amorphous indium-zinc oxide (1:2 In:Zn), Zn atom (bonded to 3 O and 1 H; to 4 O without the defect; 1.86 Å from the defect) at an O vacancy holding one H (charge +1; as H on metal; the missing O was bonded to 4 Zn; nearest metals Zn at 1.9 Å, Zn at 1.9 Å, Zn at 2.0 Å, Zn at 2.5 Å and Zn at 3.5 Å) | LAK on r2SCAN geometries (remark: such values missed their lab check; a learned potential made the glass) | ⁶⁷Zn C_Q: -21.1 MHz
amorphous indium-zinc oxide (1:5 In:Zn), Zn atom (neighbours O at 1.85, 1.97, 2.05 and 2.29 Å; nearest metal Zn at 2.67 Å; 2.03 Å from the defect) at an O vacancy (charge +2; the missing O was bonded to 4 Zn; nearest metals Zn at 1.9 Å, Zn at 2.0 Å, Zn at 2.1 Å, Zn at 2.9 Å and Zn at 3.3 Å) | r²SCAN (remark: such values missed their lab check; a learned potential made the glass; the sign means little, as η is near 1) | ⁶⁷Zn C_Q: 38.9 MHz | EFG asymmetry parameter η: 0.96
amorphous gallium-zinc oxide (1:5 Ga:Zn), Zn atom (bonded to 4 O at 1.90 to 2.09 Å) (the higher in coupling of 2 such), defect-free, melt-quenched sample 5 | r2SCAN with semicore states (remark: such values missed their lab check; a learned potential made the glass) | ⁶⁷Zn C_Q: -18.7 MHz
amorphous indium-zinc oxide (1:3 In:Zn), Zn atom (bonded to 5 O; 3.93 Å from the defect) at interstitial H (charge +1; as a hydroxyl; nearest metals Zn at 2.2 Å, Zn at 2.3 Å, Zn at 2.5 Å, Zn at 2.7 Å and Zn at 2.7 Å) | HSE06 on r2SCAN geometries (remark: such values missed their lab check; a learned potential made the glass) | ⁶⁷Zn C_Q: -7.6 MHz
amorphous gallium-zinc oxide (1:1 Ga:Zn), Zn atom (bonded to 4 O; 2.55 Å from the defect) at interstitial H (charge +1; as a hydroxyl; nearest metals Zn at 2.3 Å, Zn at 2.3 Å, Ga at 2.4 Å, Zn at 2.5 Å and Ga at 3.0 Å) | LAK on r2SCAN geometries (remark: such values missed their lab check; a learned potential made the glass; the sign means little, as η is near 1) | ⁶⁷Zn C_Q: 18.4 MHz
amorphous Ga-Zn oxide (Ga:Zn = 5:1), Zn atom (bonded to 5 O at 2.01 to 2.38 Å), defect-free, quenched sample 6 | LAK on r2SCAN geometries (remark: such values missed their lab check; a learned potential made the glass) | ⁶⁷Zn C_Q: 18.9 MHz
amorphous Ga-Zn oxide (Ga:Zn = 1:2), Zn atom (bonded to 4 O; 3.65 Å from the defect) at interstitial H (charge +1; as a hydroxyl; nearest metals Zn at 2.3 Å, Zn at 2.4 Å, Ga at 2.5 Å, Zn at 2.5 Å and Zn at 2.5 Å) | r²SCAN (remark: such values missed their lab check; a learned potential made the glass) | ⁶⁷Zn C_Q: 19.7 MHz | EFG asymmetry parameter η: 0.79
amorphous InGaZnO4, Zn atom (with a share of the trapped electrons; neighbours O at 1.99, 2.00 and 2.02 Å; nearest metal Ga at 2.44 Å; 1.86 Å from the defect) at an O vacancy with one H 3.4 Å away (charge -1; as H on metal; the missing O was bonded to 3 In and 1 Ga; the metals nearest to the vacant site are Ga at 1.5 Å, Zn at 1.9 Å, Ga at 2.2 Å, Zn at 3.2 Å and Ga at 3.3 Å) | LAK on r2SCAN geometries (remark: such values missed their lab check; a learned potential made the glass; metals trap two of the electrons, and in HSE06 such forms are almost never as stable as charge +1) | ⁶⁷Zn C_Q: -19.1 MHz | EFG asymmetry parameter η: 0.46
a-InGaZnO (In:Ga:Zn = 5:1:6), Zn atom (bonded to 4 O; 3.90 Å from the defect) at an O vacancy with one H 3.3 Å away (charge -1; as H on metal; the missing O was bonded to 2 In and 2 Zn; the metals nearest to the vacant site are In at 1.6 Å, Zn at 1.8 Å, Zn at 2.0 Å, Zn at 2.3 Å and Zn at 3.6 Å) | r²SCAN (remark: such values missed their lab check; a learned potential made the glass; it may ionize in a larger cell; metals trap two of the electrons, and in HSE06 such forms are almost never as stable as charge +1) | ⁶⁷Zn C_Q: -17.2 MHz | EFG asymmetry parameter η: 0.24
amorphous In-Zn oxide (In:Zn = 2:1), Zn atom (bonded to 4 O; 3.16 Å from the defect) at an O vacancy holding one H (charge +1; as H on metal; the missing O was bonded to 3 In; nearest metals In at 2.1 Å, In at 2.2 Å, In at 2.5 Å, Zn at 3.1 Å and Zn at 3.1 Å) | LAK on r2SCAN geometries (remark: such values missed their lab check; a learned potential made the glass) | ⁶⁷Zn C_Q: -16.5 MHz
amorphous gallium-zinc oxide (2:1 Ga:Zn), Zn atom (bonded to 4 O at 1.92 to 2.09 Å), defect-free, melt-quenched sample 3 | LAK on r2SCAN geometries (remark: such values missed their lab check; a learned potential made the glass) | ⁶⁷Zn C_Q: -15.2 MHz
a-InGaZnO (In:Ga:Zn = 1:1:2), Zn atom (bonded to 4 O; 3.08 Å from the defect) at interstitial H (charge +1; as a hydroxyl; nearest metals Ga at 2.4 Å, Zn at 2.5 Å, Ga at 2.7 Å, Zn at 2.8 Å and In at 2.9 Å) | LAK on r2SCAN geometries (remark: such values missed their lab check; a learned potential made the glass) | ⁶⁷Zn C_Q: 20.8 MHz